Relaxed structures from a DFT study of these cases:
- MoCl5 adsorbed on W(110), with half a layer of O in threefold hollows (2×1)
- the reaction MoCl5 → MoCl4* + Cl* on W(110), with half a layer of O in threefold hollows (2×1)

They can include metastable forms and reference structures, such as a clean host or a free molecule. Learned potentials proposed many of the starting structures, and made any amorphous part.

A slab (Cl5MoO8W64, net moment 2.4 μB), relaxed in r2SCAN+rVV10 with the first 32 atoms held:
78
Lattice="10.9511 0 0 -3.6504 10.3248 0 0 0 27.5" pbc="T T F"
W 0.913 1.291 6
W 3.65 1.291 6
W 6.388 1.291 6
W 9.126 1.291 6
W 0 3.872 6
W 2.738 3.872 6
W 5.476 3.872 6
W 8.213 3.872 6
W -0.913 6.453 6
W 1.825 6.453 6
W 4.563 6.453 6
W 7.301 6.453 6
W -1.825 9.034 6
W 0.913 9.034 6
W 3.65 9.034 6
W 6.388 9.034 6
W 0 0 8.235
W 2.738 0 8.235
W 5.476 0 8.235
W 8.213 0 8.235
W -0.913 2.581 8.235
W 1.825 2.581 8.235
W 4.563 2.581 8.235
W 7.301 2.581 8.235
W -1.825 5.162 8.235
W 0.913 5.162 8.235
W 3.65 5.162 8.235
W 6.388 5.162 8.235
W -2.738 7.744 8.235
W 0 7.744 8.235
W 2.738 7.744 8.235
W 5.476 7.744 8.235
W 9.112 1.307 10.432
W 8.189 3.883 10.449
W 6.392 9.045 10.446
W 0.903 1.291 10.48
W 3.637 1.307 10.467
W 6.371 1.306 10.502
W -0.005 3.877 10.485
W 2.723 3.876 10.476
W 5.452 3.886 10.519
W -0.936 6.475 10.499
W 1.817 6.466 10.471
W 4.543 6.466 10.503
W 7.288 6.468 10.459
W -1.825 9.043 10.506
W 0.913 9.039 10.467
W 3.649 9.044 10.496
W 10.881 0.119 12.616
W 9.942 2.662 12.645
W 8.984 5.242 12.644
W 5.481 7.732 12.619
W 5.403 0.063 12.659
W 1.818 2.569 12.733
W 4.496 2.604 12.722
W 7.332 2.556 12.697
W 0.864 5.137 12.683
W 6.386 5.137 12.704
W 3.49 5.19 12.699
W -0.012 7.718 12.696
W -0.889 10.305 12.706
W 4.6 10.317 12.673
W 2.581 7.754 12.773
W 8.086 7.8 12.793
O 6.85 0.899 13.837
O 0.359 3.5 13.841
O -0.524 6.065 13.838
O 1.348 0.876 13.861
O 5.995 3.493 13.857
O 5.01 6.116 13.907
O -1.311 8.69 13.875
O 4.215 8.695 13.897
Cl 3.265 3.447 14.691
Cl 2.374 7.046 15.234
Cl 7.195 8.011 15.183
Mo 4.797 7.479 15.581
Cl 5.227 5.773 17.03
Cl 4.507 9.237 17.001

A slab (Cl5MoO8W64, net moment 1.3 μB), relaxed in r2SCAN+rVV10 with the first 32 atoms held:
78
Lattice="10.9511 0 0 -3.6504 10.3248 0 0 0 27.5" pbc="T T F"
W 0.913 1.291 6
W 3.65 1.291 6
W 6.388 1.291 6
W 9.126 1.291 6
W 0 3.872 6
W 2.738 3.872 6
W 5.476 3.872 6
W 8.213 3.872 6
W -0.913 6.453 6
W 1.825 6.453 6
W 4.563 6.453 6
W 7.301 6.453 6
W -1.825 9.034 6
W 0.913 9.034 6
W 3.65 9.034 6
W 6.388 9.034 6
W 0 0 8.235
W 2.738 0 8.235
W 5.476 0 8.235
W 8.213 0 8.235
W -0.913 2.581 8.235
W 1.825 2.581 8.235
W 4.563 2.581 8.235
W 7.301 2.581 8.235
W -1.825 5.162 8.235
W 0.913 5.162 8.235
W 3.65 5.162 8.235
W 6.388 5.162 8.235
W -2.738 7.744 8.235
W 0 7.744 8.235
W 2.738 7.744 8.235
W 5.476 7.744 8.235
W 3.639 1.303 10.442
W 2.719 3.884 10.437
W 1.809 6.466 10.44
W 0.899 9.048 10.439
W 0.914 1.316 10.489
W 6.383 1.289 10.481
W 9.113 1.294 10.48
W -0.018 3.883 10.509
W 5.472 3.874 10.487
W 8.205 3.88 10.48
W -0.931 6.48 10.499
W 4.55 6.455 10.483
W 7.283 6.465 10.474
W 3.654 9.037 10.5
W 6.381 9.033 10.486
W -1.837 9.056 10.512
W 5.385 0.092 12.629
W 4.467 2.663 12.644
W 3.537 5.245 12.625
W 2.644 7.835 12.648
W 10.855 0.145 12.707
W 1.854 2.543 12.688
W 7.284 2.56 12.73
W 9.979 2.597 12.738
W 0.921 5.129 12.683
W 6.342 5.144 12.688
W 8.984 5.267 12.7
W 0.022 7.715 12.685
W -0.882 10.284 12.711
W 5.479 7.734 12.76
W 8.131 7.748 12.76
W 4.567 10.309 12.751
O 0.529 3.52 13.833
O 5.844 3.502 13.837
O -0.433 6.094 13.848
O 6.787 0.887 13.868
O 4.93 6.013 13.852
O -1.326 8.649 13.856
O 4.013 8.643 13.861
O 1.472 0.904 13.97
Cl 8.723 3.555 14.635
Cl 6.888 7.977 14.897
Mo -0.054 0.259 15.424
Cl 8.801 0.072 16.268
Cl 0.252 2.281 16.437
Cl -2.021 9.643 16.638

A slab (Cl5MoO8W64, net moment 2.5 μB), relaxed in r2SCAN+rVV10 with the first 32 atoms held:
78
Lattice="10.9511 0 0 -3.6504 10.3248 0 0 0 27.5" pbc="T T F"
W 0.913 1.291 6
W 3.65 1.291 6
W 6.388 1.291 6
W 9.126 1.291 6
W 0 3.872 6
W 2.738 3.872 6
W 5.476 3.872 6
W 8.213 3.872 6
W -0.913 6.453 6
W 1.825 6.453 6
W 4.563 6.453 6
W 7.301 6.453 6
W -1.825 9.034 6
W 0.913 9.034 6
W 3.65 9.034 6
W 6.388 9.034 6
W 0 0 8.235
W 2.738 0 8.235
W 5.476 0 8.235
W 8.213 0 8.235
W -0.913 2.581 8.235
W 1.825 2.581 8.235
W 4.563 2.581 8.235
W 7.301 2.581 8.235
W -1.825 5.162 8.235
W 0.913 5.162 8.235
W 3.65 5.162 8.235
W 6.388 5.162 8.235
W -2.738 7.744 8.235
W 0 7.744 8.235
W 2.738 7.744 8.235
W 5.476 7.744 8.235
W 9.111 1.295 10.449
W 1.819 6.459 10.448
W 0.901 9.051 10.45
W 0.904 1.303 10.494
W 3.635 1.305 10.466
W 6.364 1.307 10.502
W -0.022 3.893 10.493
W 2.724 3.886 10.459
W 5.454 3.876 10.506
W 8.203 3.884 10.458
W -0.922 6.467 10.512
W 4.556 6.457 10.485
W 7.303 6.468 10.468
W -1.838 9.048 10.512
W 3.649 9.039 10.489
W 6.378 9.052 10.468
W 9.914 2.634 12.65
W 6.381 5.159 12.623
W 2.665 7.807 12.648
W 5.362 0.09 12.656
W 10.813 0.083 12.704
W 1.791 2.532 12.667
W 4.434 2.64 12.732
W 7.325 2.559 12.686
W 0.898 5.128 12.684
W 3.494 5.227 12.685
W 0.05 7.719 12.689
W 5.484 7.75 12.723
W 8.169 7.805 12.685
W -0.903 10.304 12.707
W 4.536 10.314 12.693
W 9.002 5.222 12.801
O 6.8 0.917 13.839
O 0.39 3.473 13.829
O -1.292 8.653 13.849
O 4.039 8.674 13.842
O 1.369 0.928 13.862
O 5.995 3.49 13.894
O 5.084 6.047 13.918
O -0.388 6.107 13.875
Cl 6.934 8.692 14.661
Cl 3.451 3.863 14.96
Cl 8.139 5.404 15.233
Mo 5.796 4.775 15.568
Cl 6.288 3.053 16.979
Cl 5.245 6.418 17.058

A slab (Cl5MoO8W64, net moment 2.1 μB), relaxed in r2SCAN+rVV10 with the first 32 atoms held:
78
Lattice="10.9511 0 0 -3.6504 10.3248 0 0 0 27.5" pbc="T T F"
W 0.913 1.291 6
W 3.65 1.291 6
W 6.388 1.291 6
W 9.126 1.291 6
W 0 3.872 6
W 2.738 3.872 6
W 5.476 3.872 6
W 8.213 3.872 6
W -0.913 6.453 6
W 1.825 6.453 6
W 4.563 6.453 6
W 7.301 6.453 6
W -1.825 9.034 6
W 0.913 9.034 6
W 3.65 9.034 6
W 6.388 9.034 6
W 0 0 8.235
W 2.738 0 8.235
W 5.476 0 8.235
W 8.213 0 8.235
W -0.913 2.581 8.235
W 1.825 2.581 8.235
W 4.563 2.581 8.235
W 7.301 2.581 8.235
W -1.825 5.162 8.235
W 0.913 5.162 8.235
W 3.65 5.162 8.235
W 6.388 5.162 8.235
W -2.738 7.744 8.235
W 0 7.744 8.235
W 2.738 7.744 8.235
W 5.476 7.744 8.235
W 9.109 1.3 10.447
W 0.904 1.294 10.496
W 3.636 1.309 10.467
W 6.369 1.312 10.512
W -0.011 3.868 10.485
W 2.727 3.872 10.472
W 5.461 3.884 10.495
W 8.201 3.876 10.452
W -0.917 6.462 10.499
W 1.817 6.462 10.463
W 4.557 6.47 10.499
W 7.299 6.473 10.459
W -1.833 9.049 10.498
W 0.901 9.048 10.457
W 6.369 9.044 10.453
W 3.638 9.052 10.497
W 5.374 0.06 12.667
W 10.846 0.053 12.655
W 1.82 2.545 12.744
W 4.436 2.64 12.741
W 7.326 2.553 12.711
W 9.935 2.682 12.652
W 0.922 5.148 12.705
W 3.595 5.215 12.684
W 6.416 5.176 12.66
W 9.076 5.2 12.69
W -0.022 7.741 12.678
W 5.437 7.735 12.686
W 2.602 7.833 12.698
W 8.07 7.846 12.696
W -0.911 10.29 12.696
W 4.572 10.297 12.711
O 1.29 0.854 13.847
O 6.797 0.904 13.844
O -0.438 6.098 13.826
O 0.405 3.463 13.874
O 6.005 3.5 13.93
O 5.071 6.048 13.921
O -1.374 8.677 13.857
O 4.099 8.689 13.868
Cl 7.875 6.04 14.677
Cl 2.317 6.082 14.654
Cl 3.377 2.579 15.083
Mo 4.881 4.505 15.415
Cl 5.922 3.13 16.946
Cl 4.781 6.208 16.937

A slab (Cl5MoO8W64, net moment 1.7 μB), relaxed in r2SCAN+rVV10 with the first 32 atoms held:
78
Lattice="10.9511 0 0 -3.6504 10.3248 0 0 0 27.5" pbc="T T F"
W 0.913 1.291 6
W 3.65 1.291 6
W 6.388 1.291 6
W 9.126 1.291 6
W 0 3.872 6
W 2.738 3.872 6
W 5.476 3.872 6
W 8.213 3.872 6
W -0.913 6.453 6
W 1.825 6.453 6
W 4.563 6.453 6
W 7.301 6.453 6
W -1.825 9.034 6
W 0.913 9.034 6
W 3.65 9.034 6
W 6.388 9.034 6
W 0 0 8.235
W 2.738 0 8.235
W 5.476 0 8.235
W 8.213 0 8.235
W -0.913 2.581 8.235
W 1.825 2.581 8.235
W 4.563 2.581 8.235
W 7.301 2.581 8.235
W -1.825 5.162 8.235
W 0.913 5.162 8.235
W 3.65 5.162 8.235
W 6.388 5.162 8.235
W -2.738 7.744 8.235
W 0 7.744 8.235
W 2.738 7.744 8.235
W 5.476 7.744 8.235
W 9.115 1.283 10.449
W 8.19 3.886 10.445
W 0.894 9.04 10.431
W 0.927 1.295 10.49
W 3.653 1.302 10.476
W 6.348 1.318 10.489
W -0.004 3.869 10.488
W 2.75 3.874 10.499
W 5.455 3.891 10.516
W 1.83 6.437 10.484
W -0.911 6.453 10.494
W 4.576 6.455 10.493
W 7.286 6.478 10.456
W 3.656 9.03 10.476
W 6.402 9.042 10.474
W -1.813 9.053 10.496
W 8.178 0.035 12.583
W 9.952 2.645 12.612
W 9.087 5.213 12.633
W 2.66 7.804 12.581
W 10.871 0.029 12.741
W 1.822 2.481 12.7
W 7.353 2.562 12.682
W 6.42 5.159 12.693
W 0.043 7.677 12.699
W 8.18 7.747 12.663
W -0.88 10.238 12.682
W 1.82 10.312 12.665
W 4.433 2.597 12.79
W 0.98 5.082 12.777
W 3.617 5.214 12.813
W 5.494 7.775 12.767
O 6.853 0.934 13.836
O 0.38 3.337 13.85
O 1.372 0.846 13.864
O 6.062 3.517 13.86
O -0.486 6.021 13.85
O 3.959 7.037 13.863
O -1.323 8.614 13.862
O 5.782 9.517 13.898
Cl 6.838 6.903 14.705
Cl 2.323 5.052 14.968
Cl 4.058 2.171 15.29
Mo 4.872 4.398 15.38
Cl 6.902 3.941 16.422
Cl 4.346 5.706 17.181

A slab (Cl5MoO8W64, net moment 2 μB), relaxed in r2SCAN+rVV10 with the first 32 atoms held:
78
Lattice="10.9511 0 0 -3.6504 10.3248 0 0 0 27.5" pbc="T T F"
W 0.913 1.291 6
W 3.65 1.291 6
W 6.388 1.291 6
W 9.126 1.291 6
W 0 3.872 6
W 2.738 3.872 6
W 5.476 3.872 6
W 8.213 3.872 6
W -0.913 6.453 6
W 1.825 6.453 6
W 4.563 6.453 6
W 7.301 6.453 6
W -1.825 9.034 6
W 0.913 9.034 6
W 3.65 9.034 6
W 6.388 9.034 6
W 0 0 8.235
W 2.738 0 8.235
W 5.476 0 8.235
W 8.213 0 8.235
W -0.913 2.581 8.235
W 1.825 2.581 8.235
W 4.563 2.581 8.235
W 7.301 2.581 8.235
W -1.825 5.162 8.235
W 0.913 5.162 8.235
W 3.65 5.162 8.235
W 6.388 5.162 8.235
W -2.738 7.744 8.235
W 0 7.744 8.235
W 2.738 7.744 8.235
W 5.476 7.744 8.235
W 2.722 3.879 10.449
W 1.813 6.47 10.449
W 0.892 1.309 10.508
W 3.627 1.297 10.451
W 6.381 1.296 10.493
W 9.113 1.306 10.471
W -0.016 3.893 10.512
W 5.47 3.87 10.491
W 8.201 3.881 10.482
W -0.916 6.467 10.498
W 4.565 6.454 10.495
W 7.289 6.456 10.473
W -1.838 9.045 10.5
W 3.644 9.042 10.492
W 6.371 9.042 10.454
W 0.894 9.051 10.452
W 4.454 2.665 12.645
W 3.567 5.244 12.649
W 2.641 7.823 12.645
W 5.367 0.072 12.651
W 10.854 0.068 12.668
W 7.292 2.543 12.715
W 1.841 2.555 12.708
W 9.927 2.648 12.746
W 0.948 5.14 12.696
W 9.057 5.224 12.704
W 0.018 7.721 12.7
W 5.486 7.72 12.709
W 8.117 7.855 12.657
W -0.901 10.305 12.714
W 4.572 10.284 12.702
W 6.406 5.143 12.754
O 6.79 0.87 13.837
O 4.072 8.644 13.844
O 1.323 0.904 13.859
O 5.874 3.434 13.863
O 0.507 3.526 13.874
O -0.391 6.094 13.857
O 4.955 6.082 13.854
O -1.391 8.656 13.852
Cl 7.857 5.594 14.891
Cl 9.048 2.375 15.242
Mo 8.684 4.009 16.883
Cl -0.748 5.623 17.184
Cl 6.613 4.406 17.64
Cl 9.363 2.606 18.526

A slab (Cl5MoO8W64, net moment 2.4 μB), relaxed in r2SCAN+rVV10 with the first 32 atoms held:
78
Lattice="10.9511 0 0 -3.6504 10.3248 0 0 0 27.5" pbc="T T F"
W 0.913 1.291 6
W 3.65 1.291 6
W 6.388 1.291 6
W 9.126 1.291 6
W 0 3.872 6
W 2.738 3.872 6
W 5.476 3.872 6
W 8.213 3.872 6
W -0.913 6.453 6
W 1.825 6.453 6
W 4.563 6.453 6
W 7.301 6.453 6
W -1.825 9.034 6
W 0.913 9.034 6
W 3.65 9.034 6
W 6.388 9.034 6
W 0 0 8.235
W 2.738 0 8.235
W 5.476 0 8.235
W 8.213 0 8.235
W -0.913 2.581 8.235
W 1.825 2.581 8.235
W 4.563 2.581 8.235
W 7.301 2.581 8.235
W -1.825 5.162 8.235
W 0.913 5.162 8.235
W 3.65 5.162 8.235
W 6.388 5.162 8.235
W -2.738 7.744 8.235
W 0 7.744 8.235
W 2.738 7.744 8.235
W 5.476 7.744 8.235
W 9.129 1.302 10.446
W 8.199 3.888 10.432
W 7.277 6.464 10.449
W 0.912 1.299 10.506
W 3.651 1.296 10.467
W 6.386 1.301 10.496
W -0.01 3.873 10.48
W 2.724 3.888 10.467
W 5.458 3.887 10.502
W -0.917 6.458 10.485
W 1.81 6.458 10.477
W 4.539 6.467 10.519
W 0.904 9.047 10.471
W 3.63 9.048 10.503
W 6.375 9.049 10.459
W -1.849 9.057 10.5
W 9.968 2.701 12.616
W 9.029 5.243 12.646
W 8.071 7.823 12.643
W 4.568 10.313 12.619
W 1.849 2.561 12.706
W 4.49 2.644 12.66
W 7.338 2.573 12.673
W 6.419 5.137 12.697
W 0.906 5.15 12.733
W 3.583 5.185 12.721
W -0.048 7.718 12.683
W 5.473 7.718 12.703
W 2.578 7.77 12.702
W -0.925 10.3 12.696
W 5.318 0.011 12.771
W 10.824 0.056 12.794
O 5.937 3.481 13.838
O -0.553 6.081 13.841
O -1.437 8.646 13.837
O 1.426 0.946 13.875
O 6.952 0.951 13.897
O 0.435 3.457 13.861
O 5.082 6.074 13.857
O 4.098 8.698 13.907
Cl 2.353 6.028 14.691
Cl 9.933 0.261 15.187
Cl 1.462 9.619 15.228
Mo 3.885 10.056 15.58
Cl 7.247 1.484 17.007
Cl 4.301 8.342 17.026

A slab (Cl5MoO8W64, net moment 2.1 μB), relaxed in r2SCAN+rVV10 with the first 32 atoms held:
78
Lattice="10.9511 0 0 -3.6504 10.3248 0 0 0 27.5" pbc="T T F"
W 0.913 1.291 6
W 3.65 1.291 6
W 6.388 1.291 6
W 9.126 1.291 6
W 0 3.872 6
W 2.738 3.872 6
W 5.476 3.872 6
W 8.213 3.872 6
W -0.913 6.453 6
W 1.825 6.453 6
W 4.563 6.453 6
W 7.301 6.453 6
W -1.825 9.034 6
W 0.913 9.034 6
W 3.65 9.034 6
W 6.388 9.034 6
W 0 0 8.235
W 2.738 0 8.235
W 5.476 0 8.235
W 8.213 0 8.235
W -0.913 2.581 8.235
W 1.825 2.581 8.235
W 4.563 2.581 8.235
W 7.301 2.581 8.235
W -1.825 5.162 8.235
W 0.913 5.162 8.235
W 3.65 5.162 8.235
W 6.388 5.162 8.235
W -2.738 7.744 8.235
W 0 7.744 8.235
W 2.738 7.744 8.235
W 5.476 7.744 8.235
W 9.107 1.298 10.45
W 8.2 3.879 10.45
W 7.288 6.47 10.45
W 6.366 9.046 10.448
W 0.904 1.294 10.493
W 3.632 1.308 10.477
W 6.366 1.313 10.508
W 0.004 3.868 10.498
W 2.729 3.876 10.492
W 5.463 3.892 10.513
W -0.912 6.456 10.492
W 1.812 6.458 10.463
W 4.557 6.465 10.498
W -1.833 9.041 10.493
W 0.895 9.045 10.452
W 3.639 9.046 10.494
W 10.843 0.074 12.641
W 9.035 5.24 12.644
W 2.643 7.849 12.646
W 8.117 7.821 12.648
W 5.378 0.074 12.666
W 7.323 2.557 12.708
W 9.943 2.661 12.651
W 0.92 5.14 12.731
W 6.423 5.135 12.698
W 3.571 5.257 12.692
W 0.015 7.719 12.703
W 5.493 7.72 12.702
W -0.909 10.28 12.704
W 4.574 10.301 12.71
W 1.843 2.554 12.77
W 4.478 2.631 12.756
O 1.294 0.829 13.847
O -0.512 6.079 13.843
O -1.403 8.637 13.842
O 6.803 0.905 13.857
O 0.386 3.472 13.87
O 5.984 3.519 13.877
O 5.084 6.087 13.863
O 4.086 8.656 13.851
Cl 3.312 2.591 14.991
Cl 2.388 5.785 14.996
Mo 3.109 4.453 16.839
Cl 5.309 4.163 17.123
Cl 1.777 2.942 17.82
Cl 2.762 6.187 18.259

A slab (Cl5MoO8W64, net moment 1.8 μB), relaxed in r2SCAN+rVV10 with the first 32 atoms held:
78
Lattice="10.9511 0 0 -3.6504 10.3248 0 0 0 27.5" pbc="T T F"
W 0.913 1.291 6
W 3.65 1.291 6
W 6.388 1.291 6
W 9.126 1.291 6
W 0 3.872 6
W 2.738 3.872 6
W 5.476 3.872 6
W 8.213 3.872 6
W -0.913 6.453 6
W 1.825 6.453 6
W 4.563 6.453 6
W 7.301 6.453 6
W -1.825 9.034 6
W 0.913 9.034 6
W 3.65 9.034 6
W 6.388 9.034 6
W 0 0 8.235
W 2.738 0 8.235
W 5.476 0 8.235
W 8.213 0 8.235
W -0.913 2.581 8.235
W 1.825 2.581 8.235
W 4.563 2.581 8.235
W 7.301 2.581 8.235
W -1.825 5.162 8.235
W 0.913 5.162 8.235
W 3.65 5.162 8.235
W 6.388 5.162 8.235
W -2.738 7.744 8.235
W 0 7.744 8.235
W 2.738 7.744 8.235
W 5.476 7.744 8.235
W 9.107 1.308 10.41
W 8.185 3.9 10.442
W 0.912 1.289 10.482
W 3.651 1.295 10.47
W 6.369 1.312 10.501
W -0.007 3.876 10.48
W 2.728 3.852 10.47
W 5.456 3.893 10.51
W 1.834 6.447 10.489
W -0.906 6.459 10.503
W 4.562 6.465 10.521
W 7.284 6.49 10.454
W -1.812 9.045 10.488
W 0.911 9.029 10.461
W 3.645 9.039 10.511
W 6.377 9.047 10.453
W 10.877 0.072 12.621
W 9.919 2.645 12.6
W 9.061 5.24 12.636
W 5.411 0.014 12.658
W 8.254 0.063 12.674
W 1.802 2.483 12.699
W 7.327 2.587 12.677
W 3.548 5.061 12.746
W 6.435 5.176 12.683
W 0.047 7.684 12.717
W 2.719 7.781 12.725
W 8.116 7.805 12.676
W -0.877 10.237 12.694
W 4.426 2.588 12.797
W 0.947 5.09 12.775
W 5.478 7.813 12.768
O 1.343 0.839 13.836
O 6.805 0.959 13.802
O 0.334 3.336 13.829
O 4.006 6.689 13.795
O 6.05 3.546 13.869
O -0.513 6.024 13.861
O -1.332 8.62 13.861
O 4.207 8.945 13.895
Cl 6.767 7.012 14.767
Cl 2.247 4.96 14.986
Cl 4.067 2.14 15.288
Mo 4.812 4.4 15.391
Cl 6.835 3.964 16.453
Cl 4.244 5.673 17.207

A slab (Cl5MoO8W64, net moment 2.5 μB), relaxed in r2SCAN+rVV10 with the first 32 atoms held:
78
Lattice="10.9511 0 0 -3.6504 10.3248 0 0 0 27.5" pbc="T T F"
W 0.913 1.291 6
W 3.65 1.291 6
W 6.388 1.291 6
W 9.126 1.291 6
W 0 3.872 6
W 2.738 3.872 6
W 5.476 3.872 6
W 8.213 3.872 6
W -0.913 6.453 6
W 1.825 6.453 6
W 4.563 6.453 6
W 7.301 6.453 6
W -1.825 9.034 6
W 0.913 9.034 6
W 3.65 9.034 6
W 6.388 9.034 6
W 0 0 8.235
W 2.738 0 8.235
W 5.476 0 8.235
W 8.213 0 8.235
W -0.913 2.581 8.235
W 1.825 2.581 8.235
W 4.563 2.581 8.235
W 7.301 2.581 8.235
W -1.825 5.162 8.235
W 0.913 5.162 8.235
W 3.65 5.162 8.235
W 6.388 5.162 8.235
W -2.738 7.744 8.235
W 0 7.744 8.235
W 2.738 7.744 8.235
W 5.476 7.744 8.235
W 8.208 3.877 10.448
W 7.289 6.47 10.449
W 0.898 9.039 10.449
W 0.891 1.295 10.506
W 3.64 1.303 10.458
W 6.366 1.312 10.493
W 9.112 1.306 10.459
W -0.007 3.875 10.485
W 2.74 3.887 10.468
W 5.466 3.886 10.513
W -0.914 6.458 10.489
W 1.815 6.471 10.468
W 4.551 6.467 10.513
W -1.849 9.05 10.502
W 3.642 9.046 10.494
W 6.373 9.049 10.466
W 5.351 0.052 12.649
W 1.819 2.577 12.624
W 9.053 5.226 12.648
W 10.822 0.059 12.732
W 7.287 2.547 12.684
W 9.881 2.644 12.686
W 6.438 5.138 12.689
W 0.921 5.168 12.722
W 3.606 5.224 12.685
W -0.027 7.733 12.693
W 5.485 7.723 12.707
W 2.6 7.828 12.705
W 8.1 7.832 12.656
W -0.888 10.302 12.685
W 4.528 10.276 12.667
W 4.439 2.641 12.802
O 6.777 0.892 13.829
O -0.524 6.092 13.842
O 5.096 6.072 13.849
O -1.414 8.66 13.839
O 1.431 0.908 13.895
O 0.522 3.466 13.917
O 6 3.526 13.875
O 4.107 8.672 13.862
Cl 2.371 6.109 14.661
Cl 9.838 1.286 14.96
Cl 3.579 2.817 15.234
Mo 1.232 2.197 15.566
Cl 1.726 0.478 16.981
Cl 0.679 3.844 17.051

A slab (Cl5MoO8W64, net moment 2.4 μB), relaxed in r2SCAN+rVV10 with the first 32 atoms held:
78
Lattice="10.9511 0 0 -3.6504 10.3248 0 0 0 27.5" pbc="T T F"
W 0.913 1.291 6
W 3.65 1.291 6
W 6.388 1.291 6
W 9.126 1.291 6
W 0 3.872 6
W 2.738 3.872 6
W 5.475 3.872 6
W 8.213 3.872 6
W -0.913 6.453 6
W 1.825 6.453 6
W 4.563 6.453 6
W 7.301 6.453 6
W -1.825 9.034 6
W 0.913 9.034 6
W 3.65 9.034 6
W 6.388 9.034 6
W 0 0 8.235
W 2.738 0 8.235
W 5.476 0 8.235
W 8.213 0 8.235
W -0.913 2.581 8.235
W 1.825 2.581 8.235
W 4.563 2.581 8.235
W 7.301 2.581 8.235
W -1.825 5.162 8.235
W 0.913 5.162 8.235
W 3.65 5.162 8.235
W 6.388 5.162 8.235
W -2.738 7.744 8.235
W 0 7.744 8.235
W 2.738 7.744 8.235
W 5.475 7.744 8.235
W 7.29 6.467 10.447
W 0.89 1.301 10.497
W 3.638 1.302 10.463
W 6.365 1.312 10.499
W 9.109 1.309 10.457
W -0.005 3.876 10.489
W 2.742 3.886 10.467
W 5.469 3.884 10.511
W 8.215 3.872 10.457
W -0.914 6.46 10.488
W 1.817 6.476 10.464
W 4.552 6.468 10.512
W -1.843 9.047 10.499
W 0.893 9.044 10.455
W 3.641 9.05 10.496
W 6.368 9.045 10.455
W 1.816 2.572 12.629
W 9.055 5.228 12.641
W 5.349 0.048 12.656
W 10.823 0.05 12.654
W 7.285 2.536 12.692
W 6.439 5.131 12.688
W 0.925 5.178 12.702
W 3.611 5.224 12.681
W -0.027 7.741 12.696
W 5.488 7.717 12.704
W 2.603 7.832 12.703
W 8.104 7.818 12.654
W -0.91 10.307 12.707
W 4.549 10.276 12.681
W 4.427 2.637 12.808
W 9.871 2.606 12.752
O 6.776 0.882 13.834
O -0.513 6.093 13.833
O 5.104 6.072 13.848
O -1.428 8.661 13.844
O 1.33 0.91 13.903
O 0.549 3.514 13.904
O 6.002 3.521 13.876
O 4.112 8.672 13.861
Cl 2.389 6.125 14.654
Cl 9.694 1.808 15.205
Cl 3.576 2.752 15.215
Mo 1.16 2.272 15.572
Cl 1.566 0.553 17.011
Cl 0.86 3.995 17.037
